| formula | space group | system | theory | result | measured |
|---|---|---|---|---|---|
| V2Al4O9 | P-3c1 | - | r2SCAN+U | mass density 4.31 g/cm^3; formation energy with respect to competing phases 36 meV atom⁻¹ | - |
| IrIn6O12 | R-3 | - | r2SCAN | mass density 7.66 g/cm^3; formation energy with respect to competing phases 22 meV atom⁻¹; cohesive energy of the solid 4.52 eV per atom | - |
| MgAs2O6 | P42/mnm | - | r2SCAN+rVV10 | mass density 5.35 g/cm^3; formation energy with respect to competing phases 106 meV atom⁻¹; cohesive energy of the solid 4.52 eV per atom | - |
| Bi4Nb22LiCs | P4mm | non-spin-polarized | r2SCAN+rVV10 | mass density 8.50 g/cm^3; cohesive energy of the solid 5.82 eV per atom; DOS at the Fermi level 0.932 per eV per atom | - |
| MgB2C2 | R-3c | - | r2SCAN | mass density 2.45 g/cm^3; formation energy with respect to competing phases 42 meV atom⁻¹; cohesive energy of the solid 6.05 eV per atom | - |
| Y4Si3 | I-43d | - | r2SCAN+rVV10 | mass density 4.33 g/cm^3; formation energy with respect to competing phases 11 meV atom⁻¹; cohesive energy of the solid 5.39 eV per atom; DOS at the Fermi level 0.07 per eV per atom | - |
| Bi6Sr13O4 | P4/mmm | - | r2SCAN | mass density 5.71 g/cm^3; formation energy with respect to competing phases 41 meV atom⁻¹; cohesive energy of the solid 3.88 eV per atom; DOS at the Fermi level 0.02 per eV per atom | - |
| TiW2O6 | Pbcn | - | r2SCAN | mass density 8.82 g/cm^3; formation energy with respect to competing phases 79 meV atom⁻¹; cohesive energy of the solid 6.62 eV per atom | - |
| YLuSeS | R3m | - | PBEsol | mass density 7.42 g/cm^3; formation energy with respect to competing phases -15 meV atom⁻¹; DOS at the Fermi level 0.17 per eV per atom | - |
| CaSrBaH4Br2 | P4/nmm | - | r2SCAN | mass density 3.87 g/cm^3; formation energy with respect to competing phases 52 meV atom⁻¹; cohesive energy of the solid 3.26 eV per atom | - |
| Ti2O2N | R-3m | - | r2SCAN | mass density 4.22 g/cm^3; formation energy with respect to competing phases 140 meV atom⁻¹; cohesive energy of the solid 6.60 eV per atom; DOS at the Fermi level 0.46 per eV per atom | - |
| TaTbNd2N4 | C2/c | - | PBEsol | mass density 10.14 g/cm^3; formation energy with respect to competing phases 20 meV atom⁻¹; DOS at the Fermi level 0.23 per eV per atom | - |
| ScNaTe2 | R-3m | - | r2SCAN+rVV10 | mass density 4.72 g/cm^3; formation energy with respect to competing phases -95 meV atom⁻¹; cohesive energy of the solid 4.00 eV per atom | - |
| Te3SO12 | P-1 | - | r2SCAN | mass density 5.06 g/cm^3; formation energy with respect to competing phases 29 meV atom⁻¹; cohesive energy of the solid 3.71 eV per atom | - |
| Mg4As2Te | Fd-3m | - | r2SCAN | mass density 3.38 g/cm^3; formation energy with respect to competing phases 24 meV atom⁻¹; cohesive energy of the solid 2.97 eV per atom | - |
| ZnCdI4 | P-3m1 | - | r2SCAN+rVV10 | mass density 5.24 g/cm^3; formation energy with respect to competing phases 91 meV atom⁻¹; cohesive energy of the solid 2.07 eV per atom | - |
| Sn4ZnPd9Sc5 | I-4 | - | r2SCAN | mass density 8.47 g/cm^3; formation energy with respect to competing phases 2 meV atom⁻¹; cohesive energy of the solid 4.62 eV per atom; DOS at the Fermi level 0.48 per eV per atom | - |
| Ga24Th10RbCs4 | Pmma | - | r2SCAN+rVV10 | mass density 6.81 g/cm^3; formation energy with respect to competing phases 33 meV atom⁻¹; cohesive energy of the solid 4.18 eV per atom; DOS at the Fermi level 0.25 per eV per atom | - |
| HfTiNbC3 | Imm2 | - | PBEsol | mass density 8.90 g/cm^3; formation energy with respect to competing phases 25 meV atom⁻¹; DOS at the Fermi level 0.30 per eV per atom | - |
| Ti4CsO8 | C2/m | - | r2SCAN | mass density 3.82 g/cm^3; formation energy with respect to competing phases -8 meV atom⁻¹; cohesive energy of the solid 6.42 eV per atom; DOS at the Fermi level 0.33 per eV per atom | - |
| Pb2CaSrO6 | R3 | - | r2SCAN | mass density 7.00 g/cm^3; formation energy with respect to competing phases 15 meV atom⁻¹; cohesive energy of the solid 4.59 eV per atom | - |
| Al2Te2O9 | R-3c | - | r2SCAN | mass density 5.90 g/cm^3; formation energy with respect to competing phases 76 meV atom⁻¹; cohesive energy of the solid 4.73 eV per atom | - |
| Sn(SeO3)2 | P-3 | - | r2SCAN+rVV10 | mass density 4.77 g/cm^3; formation energy with respect to competing phases 46 meV atom⁻¹; cohesive energy of the solid 4.02 eV per atom | Sn(SeO3)2 (α, cubic, Pa-3): density = 4.534 g/cm³ (single crystal, calculated from X-ray cell) |
| In2O2F4 | C2/m | - | r2SCAN+rVV10 | mass density 5.31 g/cm^3; formation energy with respect to competing phases 205 meV atom⁻¹; cohesive energy of the solid 3.91 eV per atom | - |